First-principles data

La₄Y₂O₉ in R3, no. 146 ((0001)-plane biaxial strain: +1%, cell clamped out of plane) was studied in B3LYP+D3(BJ)-ATM, where its calculated band gap equals 5.8 eV.